DFT results

compound & symmetry & system & method & remark & result & measured \\
\hline
BaSrHf2O6 & Imm2 & at 20 GPa & DFT-PBEsol & - & computed smallest direct gap 3.964 eV & - \\
GaAlSb2 & R3m & - & PET-OMat-S (machine-learned potential) & - & elastic constant C44 25.65 GPa; Poisson's ratio (Hill average) 0.248; Vickers hardness (empirical estimate) 4.387 GPa; longitudinal speed of sound in a polycrystal 4.301 km/s; transverse speed of sound in a polycrystal 2.490 km/s; elastic Debye temperature 264.4 K & Al0.5Ga0.5Sb (alloy, F-43m): Knoop hardness = 335 kgf/mm² (polycrystal) \\
Sr2PbTiO6 & I4/m & - & DFT-PBEsol & - & static dielectric constant 43 & - \\
monoclinic Rb2Y2S3O & Pm, No. 6 & - & MACE-MPA-0 (machine-learned potential) & without LO-TO splitting & highest zone-center phonon frequency 364 cm⁻¹ & - \\
L10 titanium monoaluminide & - & - & rSCAN & - & computed band gap 0.0 eV & TiAl (phase not stated): band gap = 0 eV (metallic, no gap) \\
monoclinic ordered CoGe0.4Si0.6 & C2/m, No. 12 & +0.75% (001) biaxial strain & DFT-PBEsol & - & net magnetic moment 0.2 μB per atom & - \\
hexagonal HgSnNP & P-6m2, No. 187 & - & rev-vdW-DF2 & - & volume 21 Å³ per atom & - \\
rhombohedral BiGaO3 & R3c, No. 161 & -0.75% (0001) biaxial strain & PET-OMAD-S (machine-learned potential) & - & energy relative to the unstrained cell 1.475 meV/atom; mean in-plane stress, positive in tension -2.595 GPa & - \\
PtSSe & - & 2D sheet & DFT-PBEsol & - & electron affinity 4.4 eV & - \\
K2SbNbO6 & Pmm2 & - & HSE06@PBE & - & computed smallest direct gap 3.289 eV & - \\
CsTlNb2O7 & P4/mmm & - & PET-OMAD-S (machine-learned potential) & - & volume 15 Å³ per atom & - \\
tetragonal BaSrPb2O6 & P4/mmm, No. 123 & - & SevenNet-l3i5 (machine-learned potential) & - & volume 16 Å³ per atom & - \\
orthorhombic FePtNi2 & Pmma, No. 51 & uniaxially strained by -1.2% along [100] & EAM (force field) & - & volume 12 Å³ per atom & - \\
KBiO2 & R-3m & - & PBE+D3(BJ) & - & bulk modulus 71 GPa & - \\
Pb2FeNbO6 & Amm2 & - & PET-OMat-S (machine-learned potential) & without LO-TO splitting & highest zone-center phonon frequency 672 cm⁻¹ & - \\
orthorhombic VTaO4 & Cmmm, No. 65 & - & DFT-PBEsol & - & lattice constant a 6.556 Å; lattice constant b 6.659 Å; lattice constant c 2.995 Å; density 7.514 g/cm³; mean distance to the nearest neighbour 1.987 Å; shortest distance from Ta to its first shell of neighbours 1.984 Å & - \\
trigonal Cd2AsCl & P3m1, No. 156 & -1.2% (0001) biaxial strain & DFT-PBE & - & volume 31 Å³ per atom & - \\
VMoC & P3m1 & -0.5% biaxial strain in the (11-20) plane & rev-vdW-DF2 & - & density of states within about 0.2 eV of the Fermi level 0.490 states/eV per atom; mean Fermi velocity 4.613 10⁵ m/s; energy relative to the unstrained cell 0.981 meV/atom; mean in-plane stress, positive in tension -2.799 GPa & - \\
cubic LaGdB12 & Fm-3m, No. 225 & - & DFT-PBEsol & - & volume 10 Å³ per atom & - \\
monoclinic Co3Ni5Si3Ge & Pm, No. 6 & [001], [100] shear strain component = +1.12% & DFT-PBEsol & - & density of states within about 0.4 eV of the Fermi level 0.628 states/eV per atom; energy relative to the unstrained cell 0.267 meV/atom; shear stress 0.731 GPa & - \\
orthorhombic BaSrZrTiO6 & Pmm2, No. 25 & uniaxially strained by -0.75% along [001] & vdW-DF-C09 & - & volume 13 Å³ per atom & - \\
monoclinic YInGaN3 & C2/m, No. 12 & - & DFT-PBEsol & - & shortest distance from N to its first shell of neighbours 2.139 Å; longest distance from N to its first shell of neighbours 2.521 Å & - \\
tetragonal ThRu2Ge2 & I4/mmm, No. 139 & - & SevenNet-0 (machine-learned potential) & - & lowest optical phonon at the zone centre (negative if imaginary) 31.96 cm⁻¹ & - \\
monoclinic AgAsBr4 & C2/m, No. 12 & - & MACE-MPA-0+D3(BJ) (machine-learned potential) & - & shear modulus (Hill average) 7.72 GPa; Young's modulus (Hill average) 20.05 GPa; Poisson's ratio (Hill average) 0.298 & - \\
hexagonal YFe2 & P6_3/mmc, No. 194 & +0.75% (0001) biaxial strain & DFT-PBEsol & - & density of states within about 0.4 eV of the Fermi level 1.063 states/eV per atom; spin polarisation near the Fermi level -14.96 %; largest spin moment on one atom 1.727 μB; energy relative to the unstrained cell 1.016 meV/atom; mean in-plane stress, positive in tension 1.331 GPa & unstrained YFe2 (cubic, Fd-3m): ordered moment = 1.77 μB (for Fe, from net magnetization and neutron Y moment) \\
tetragonal AlBP2 & P-4m2, No. 115 & - & RPBE+D3 & - & volume 16 Å³ per atom & - \\
Cu3Au-type VPt3 & - & -1.5% equibiaxial strain in (111), other strain components zero & DFT-PBE & - & density of states within about 0.2 eV of the Fermi level 1.079 states/eV per atom; spin polarisation near the Fermi level 72.46 %; largest spin moment on one atom 1.415 μB; energy relative to the unstrained cell 13.02 meV/atom; mean in-plane stress, positive in tension -9.525 GPa & unstrained VPt3 (phase not stated): ordered moment = 1 μB (for V, 1.7 K, atomically ordered) \\
trigonal InAlNSb & P3m1, No. 156 & - & MACE-MPA-0 (machine-learned potential) & - & shear modulus (Hill average) 20.83 GPa; Young's modulus (Hill average) 56.03 GPa; elastic constant C11 75.37 GPa; elastic constant C12 44.83 GPa; elastic constant C13 48.49 GPa; elastic constant C33 122.3 GPa & - \\
rhombohedral ordered Sc0.5Al0.5N & R-3m, No. 166 & - & PET-MAD-S 1.6 (machine-learned potential) & - & formation energy -1.8 eV per atom & - \\
trigonal B3AlN2P2 & P3m1, No. 156 & - & DFT-PBEsol & - & computed smallest direct gap 0.928 eV & - \\
TiTaMo4 & Amm2 & - & DFT-PBE & - & volume 16 Å³ per atom & - \\
Cr2NbN3 & Immm & - & DFT-PBEsol & - & density of states within about 0.2 eV of the Fermi level 0.342 states/eV per atom; spin polarisation near the Fermi level -16.09 %; largest spin moment on one atom 2.289 μB & - \\